As measured, Rh (Fm-3m) has a cohesive energy of 5.77 eV per atom (heat of sublimation). As measured, Rh (ccp, Fm-3m) has a density of 12.41 g/cm³ (293 K). metallic rhodium in Cm, #8 was studied in DFT-r2SCAN, where its density equals 11.98 g/cm³, its energy above competing phases equals 79 meV/atom, its cohesive energy equals 5.36 eV/atom and its states at Fermi level equals 1.30 per eV per atom. Within DFT-r2SCAN, Cu4Pt10Ta in I4/m, #87 is found to have a density of 18.25 g/cm³, an energy above competing phases of 41 meV/atom, a cohesive energy of 5.67 eV/atom and a states at Fermi level of 0.48 per eV per atom. Within r2SCAN+rVV10, Se7Sn4Te in R3m, #160 is found to have a density of 5.82 g/cm³, an energy above competing phases of 22 meV/atom and a cohesive energy of 3.33 eV/atom. ReBeCN in P63mc was studied in DFT-r2SCAN, where its density equals 10.18 g/cm³ and its cohesive energy equals 5.98 eV/atom. Within r2SCAN+rVV10, HfO3Tl2 in Cmcm, #63 is found to have a density of 9.65 g/cm³, an energy above competing phases of 159 meV/atom and a cohesive energy of 5.44 eV/atom. BiInSn6Te8 in Fm-3m, #225 was studied in DFT-r2SCAN, where its density equals 6.53 g/cm³, its cohesive energy equals 2.92 eV/atom and its states at Fermi level equals 0.002 per eV per atom. Within DFT-r2SCAN, Ca16Pt7 in Fm-3m, #225 is found to have a density of 4.91 g/cm³, an energy above competing phases of 66 meV/atom, a cohesive energy of 3.89 eV/atom and a states at Fermi level of 0.46 per eV per atom. CsLiGa2Te2Se2 in I-4m2 was studied in r2SCAN+rVV10, where its density equals 4.95 g/cm³, its energy above competing phases equals 82 meV/atom and its cohesive energy equals 3.25 eV/atom.